First-principles data

At the PBEsol level, the band of the O-H stretch of weakly hydrogen-bonded OH bonded to Si (one mode per cell) at the reacting site before the step O-H* + Hf(NEtMe)4 → O-Hf(NEtMe)3* + HNEtMe on α-cristobalite SiO2(101) with 4.9 single silanols per nm² (1.6 nm² cell) shows a mean length of the stretching bonds of 0.985 Å. According to r²SCAN+rVV10, the band of the symmetric Si-H stretch of SiH2 bonded to Si (one mode per cell) at the reacting site after the step Si2H6(g) → Si2H5* + H* (at the two atoms of one dimer (bare Si and bare Si)) on clean 2×1-reconstructed Si(001) surface (2.4 nm² supercell) (remark: the product may have lower forms) has a mean length of the stretching bonds of 1.484 Å and a Cartesian force constant between the bond's two atoms (along the bond) of 16.7 eV/Å².